Simulation summary

amorphous SiO2 with 4.1 OH per nm², reaction O-H* + Ru(EtCp)2 → O-Ru(EtCp)* + EtCpH (Ru(EtCp)2 = bis(ethylcyclopentadienyl)ruthenium) at a full inhibitor layer of (tert-butyl)(dimethylamino)dimethylsilane (bound by SiMe2(tBu)(NMe2) + H* → SiC6H15* + C2H7N; 2.1 per nm²), less one molecule per cell,, 1.45 nm² cell; ωB97M-V//r2SCAN+rVV10 (remark: not checked against measurements; one patch of a glass that a learned potential made; the slab has a lower form); reaction energy (from the separated reactants to the adsorbed products): 1.16 eV; reaction energy (from the separated reactants to the separated products): 2.09 eV
TiN(111), with a full layer of O in the places of the next N, and H on one O in three, carrying the product of O-H* + Ru(tmm)(CO)3 → O-Ru(CO)3(tmm·H)*, reaction Ru(CO)3(tmm·H)* + H2 → RuH(CO)3(tmm·H)* + H* (with that H on an atom that held the fragment), lateral cell area: 0.93 nm²; optB88-vdW//r2SCAN+rVV10 (remark: not checked against measurements; a product has no bond to the surface, and might desorb; other bonds change too; the precursor's own reaction is doubtful; the reference surface relaxed to a lower form); reaction energy (from the separated reactants to the adsorbed products): -0.22 eV
amorphous Al2O3 surface with an OH density of 7.2 nm⁻², reaction Ru(acac)3 → Ru(acac)2* + acac* (Ru(acac)3 = tris(acetylacetonato)ruthenium), lateral cell area: 2.22 nm²; r2SCAN+rVV10 (remark: not checked against measurements; one patch of a glass that a learned potential made; the slab has a lower form); reaction energy (from the separated reactants to the adsorbed products): -0.54 eV
a-Si3N4 with 4.3 NH2/nm² and 4.3 NH/nm², reaction N-H* + Ru(EtCp)2 → N-Ru(EtCp)* + EtCpH (Ru(EtCp)2 = bis(ethylcyclopentadienyl)ruthenium) at a full inhibitor layer of phenol (bound by phenol → C6H5O* + H*; 1.7 per nm²), less one molecule per cell,, lateral cell area: 1.16 nm²; rev-vdW-DF2//r2SCAN+rVV10 (remark: not checked against measurements; its edge-sharing tetrahedra may be unusually reactive; one patch of a glass that a learned potential made; the slab has a lower form); reaction energy (from the separated reactants to the adsorbed products): 0.76 eV; reaction energy (from the separated reactants to the separated products): 2.13 eV
amorphous HfO2 surface with an OH density of 6.7 nm⁻², reaction HfCl4 → HfCl3* + Cl* at a full inhibitor layer of 1,2,4-triazole (bound by triazole + OH* → C2H2N3* + H2O; 4.2 per nm²), less one molecule per cell,, lateral cell area: 1.19 nm²; ωB97M-V//r2SCAN+rVV10 (remark: not checked against measurements; one patch of a glass that a learned potential made); reaction energy (from the separated reactants to the adsorbed products): -1.73 eV
bare Ru(0001), reaction C3H8ClSi* → CH2* + C2H6ClSi* at a full inhibitor layer of chlorotrimethylsilane (bound by SiMe3Cl → SiC3H8Cl* + ½ H2; 2.5 per nm²), 1.57 nm² cell; r2SCAN+rVV10 (remark: this method missed its lab check on layers' densities and losses; some of the layer's molecules broke further as it was packed; the products may lie far above their lowest places); reaction energy (to the adsorbed products): -0.30 eV
clean (111) facet of Cu, reaction AlHMe2 → AlHMe* + Me* (AlHMe2 = hydridodimethylaluminium) at a full inhibitor layer of aniline (bound by aniline → C6H6N* + ½ H2; 5.4 per nm²), lateral cell area: 1.48 nm²; r2SCAN+rVV10 (remark: not checked against measurements; includes a rearrangement of the surface; other bonds change too; the inhibitors move aside, over an unknown barrier); reaction energy (from the separated reactants to the adsorbed products): -0.75 eV
bare Mo(110), reaction [O]* + Mo(cht)(CO)3 → [O]Mo(cht)(CO)2* + CO (Mo(cht)(CO)3 = tricarbonyl(cycloheptatriene)molybdenum) at a full inhibitor layer of acetic acid (bound by AcOH → C2H3O* + O* + ½ H2; 3.9 per nm²), 1.54 nm² cell; rev-vdW-DF2//r2SCAN+rVV10 (remark: not checked against measurements); reaction energy (from the separated reactants to the separated products): 1.14 eV
amorphous MoO3 with 4.1 OH per nm² (a model of molybdenum's native oxide), carrying the product of O-H* + MoO2(acac)2 → O-MoO2(acac)* + Hacac, reaction MoO2(acac)* + H2 → MoHO2* + Hacac, lateral cell area: 1.46 nm²; rev-vdW-DF2//r2SCAN+rVV10 (remark: not checked against measurements; one patch of a glass that a learned potential made; the precursor's own reaction is doubtful); reaction energy (from the separated reactants to the separated products): 1.99 eV
H-terminated Si(100)-(2×1), one H per surface dimer atom, reaction Si-H* + SnCl4 → Si-SnCl3* + HCl, lateral cell area: 1.18 nm²; ωB97M-V//r2SCAN+rVV10 (remark: not checked against measurements); reaction energy (from the separated reactants to the adsorbed products): -0.65 eV; desorption energy of the gaseous product: 0.27 eV
bare Co(0001), reaction [C4H9O3P]H* + MoO2Cl2 → [C4H9O3P]MoOCl2(OH)* at a full inhibitor layer of butylphosphonic acid (bound by BuPO3H2 → PC4H10O3* + ½ H2; 5.4 per nm²), 1.47 nm² cell; rev-vdW-DF2//r2SCAN+rVV10 (remark: not checked against measurements); reaction energy (from the separated reactants to the adsorbed products): 2.40 eV
hydroxylated rutile SnO2(110), with 4.7 terminal OH and 4.7 bridging OH per nm², reaction O-H* + MoCl5 → O-MoCl4* + HCl, 1.29 nm² cell; rev-vdW-DF2//r2SCAN+rVV10 (remark: not checked against measurements; other bonds change too; sensitive to the slab's thickness); reaction energy (from the separated reactants to the adsorbed products): -1.06 eV; reaction energy (from the separated reactants to the separated products): -0.78 eV; desorption energy of the gaseous product: 0.28 eV
amorphous WO3 with 4.1 × 10¹⁴ OH/cm² (model of W native oxide), reaction [C2H3O2]* + MoCl5 → Cl* + [C2H3O2]MoCl4 at a full inhibitor layer of acetic acid (bound by AcOH + OH* → C2H3O2* + H2O; 3.4 per nm²), lateral cell area: 1.46 nm²; HSE06-D3(BJ)//r2SCAN+rVV10 (remark: not checked against measurements; one patch of a glass that a learned potential made); reaction energy (from the separated reactants to the adsorbed products): -0.84 eV; reaction energy (from the separated reactants to the separated products): -0.05 eV
hydroxylated monoclinic ZrO2(-111), with 4.5 bridging OH per nm², carrying the product of O-H* + Ru(cymene)(chd) → O-Ru(cymene)(chd·H)*, reaction Ru(cymene)(chd·H)* + H2 → RuH(cymene)* + chd·H2, lateral cell area: 1.33 nm²; optB88-vdW//r2SCAN+rVV10 (remark: not checked against measurements); reaction energy (from the separated reactants to the adsorbed products): 0.41 eV; reaction energy (from the separated reactants to the separated products): 1.51 eV; desorption energy of the gaseous product: 1.10 eV
disordered RuO2/Ru(0001) with 3.8 OH nm⁻², a stand-in for ruthenium's native oxide, reaction O-H* + Hf(NMe2)4 → O-Hf(NMe2)3* + HNMe2 (Hf(NMe2)4 = tetrakis(dimethylamido)hafnium) at a full inhibitor layer of pyridine (bound by pyridine → pyridine*; 1.9 per nm²), less one molecule per cell,, lateral cell area: 1.57 nm²; r2SCAN+rVV10 (remark: not checked against measurements; one patch of a glass that a learned potential made); reaction energy (from the separated reactants to the adsorbed products): -3.12 eV; reaction energy (from the separated reactants to the separated products): -2.65 eV
hydroxylated hexagonal La2O3(0001) (10.0 OH/nm²), reaction [C4H9S]* + MoCl5 → Cl* + [C4H9S]MoCl4 at a full inhibitor layer of butanethiol (bound by BuSH + OH* → C4H9S* + H2O; 5.8 per nm²), less one molecule per cell,, lateral cell area: 1.20 nm²; rev-vdW-DF2//r2SCAN+rVV10 (remark: not checked against measurements; other bonds change too; the slab has a lower form; the surface has many forms, and lower ones may exist); reaction energy (from the separated reactants to the separated products): -0.74 eV
Si0.5Ge0.5(100)-(2×1), with one H on each dimer atom, reaction Si-H* + GeCl4 → Si-Cl* + GeHCl3, 1.22 nm² cell; r2SCAN+rVV10 (remark: not checked against measurements; one random arrangement of the alloy); reaction energy (from the separated reactants to the adsorbed products): -0.69 eV; reaction energy (from the separated reactants to the separated products): -0.40 eV; desorption energy of the gaseous product: 0.29 eV
H-terminated Ge(100)-(2×1), one H per surface dimer atom, reaction Ge-H* + SiCl4 → Ge-Cl* + SiHCl3, lateral cell area: 1.28 nm²; rev-vdW-DF2//r2SCAN+rVV10 (remark: not checked against measurements); reaction energy (from the separated reactants to the adsorbed products): -0.25 eV; reaction energy (from the separated reactants to the separated products): -0.01 eV; desorption energy of the gaseous product: 0.24 eV
wurtzite CoO(0001) with 5.7 bridging OH per nm² (a model of cobalt's native oxide), reaction O-H* + MoO2Cl2 → O-MoO2Cl* + HCl at a full inhibitor layer of butylphosphonic acid (bound by BuPO3H2 → PC4H10O3* + H*; 2.8 per nm²), 1.40 nm² cell; optB88-vdW//r2SCAN+rVV10 (remark: not checked against measurements; other bonds change too; this method nearly closes the oxide's gap); reaction energy (from the separated reactants to the adsorbed products): -1.00 eV; reaction energy (from the separated reactants to the separated products): -0.49 eV
Cu2O(100) surface bearing 5.6 bridging OH groups per nm², representing the native oxide of copper, reaction O-H* + MoO2(acac)2 → O-MoO(OH)(acac)2* (MoO2(acac)2 = bis(acetylacetonato)dioxomolybdenum), lateral cell area: 1.43 nm²; HSE06-D3(BJ)//r2SCAN+rVV10 (remark: not checked against measurements); reaction energy (from the separated reactants to the adsorbed products, with the surface annealed): -1.37 eV